formula; symmetry; system; method; remark; result
K2AgNiCl6; I4/m; -; r²SCAN+U; -; "energy above hull 32 meV/atom; density 3.14 g/cm³"
Nb3VS8; R-3m, No. 166; -; r²SCAN+rVV10; -; states at the Fermi level 0.40 per eV per atom
Zr2CoPd; C2/m, No. 12; -; DFT (r2SCAN); -; formation energy -0.49 eV per atom
Y4Cu3Au; Pmm2, No. 25; -; DFT (r2SCAN); -; "colour CIELAB (L*) 81; colour CIELAB (a*) 1; colour CIELAB (b*) 13; colour CIELAB (C*) 13"
Na2Co(HPO3)2; P212121, No. 19; -; r²SCAN+U; -; "electrons per atom (filled shells, O 2p) 5.1; band centre from the valence band top (filled shells, O 2p) -3.21 eV"
Ni6SbSe2; I4mm, No. 107; 121Sb Mössbauer resonance; DFT (r2SCAN); -; "isomer shift against InSb (Sb) 3.44 mm/s; quadrupole coupling (Sb) -0.19 mm/s; field gradient Vzz (Sb) 0.43 ×10²¹ V/m²; field gradient's asymmetry (Sb) 0.00"
CuRuO3F; P-1, No. 2; -; r²SCAN+U; -; "field gradient Vzz (Cu) -13.5 ×10²¹ V/m²; field gradient's asymmetry (Cu) 0.16; quadrupole coupling size (Cu) 71.7 MHz; highest NQR line (Cu) 36.0 MHz; field gradient Vzz (Ru) -5.67 ×10²¹ V/m²; field gradient's asymmetry (Ru) 0.95"
BaMg2RhGa; P4/mmm; -; DFT (r2SCAN); -; "quadrupole coupling size (Ga) 73.2 MHz; highest NQR line (Ga) 36.6 MHz"
Y6Te3SeS2; C2/m; -; r²SCAN+rVV10; metallic, and in good metals electrons carry most of the heat; "bulk over shear modulus 2.00; longitudinal sound speed 4.75 km/s; transverse sound speed 2.60 km/s; mean sound speed 2.90 km/s; Debye temperature 295 K; minimum lattice thermal conductivity 0.64 W/(m K)"
In2Po3; Imm2, No. 44; -; r²SCAN+rVV10; -; "sunlight absorbed by an opaque piece 62 %; daylight through a 10 nm film 34 %; width of hyperbolic range 0.00 eV; mean interband ε2 from 800 to 2500 nm 4.8"
MnNi2Zn2; C2/m, No. 12; -; DFT (r2SCAN); -; "absorption of a small sphere in water (400 to 700 nm) 17 μm²/μm³; absorption of a small sphere in water (700 to 1350 nm) 6.3 μm²/μm³"
Ce2Np2N7; Fd-3m, No. 227; -; DFT (r2SCAN); -; "energy above hull 11 meV/atom; cohesive energy 5.96 eV/atom; density 9.21 g/cm³; formation energy with spin-orbit coupling -1.455 eV/atom"
Li3Sr2TaN4; Pnnm, No. 58; -; DFT (r2SCAN); -; "electron density of states mass 1.3 m_e; effective density of conduction states at 300 K 3.9e+19 per cm³; distance to the next conduction band 0.00 eV; hole mass 1.8 m_e; hole density of states mass 3.5 m_e; effective density of valence states at 300 K 1.7e+20 per cm³"
BiPt2Se3; P-3m1, No. 164; -; r²SCAN+rVV10; -; states at the Fermi level 0.39 per eV per atom
MnNiPd6; P4/mmm; -; DFT (r2SCAN); -; "mean Bader basin volume (Mn) 10.7 Å³; mean Bader basin volume (Ni) 11.2 Å³; mean Bader basin volume (Pd) 15.6 Å³"
quaternary Heusler MnCoNiGa; -; -; DFT (r2SCAN); -; "unscreened plasma energy of free electrons 5.67 eV; lowest plasmon 15.69 eV; sunlight absorbed by an opaque piece 47 %; daylight through a 10 nm film 21 %; mean interband ε2 from 800 to 2500 nm 7.1"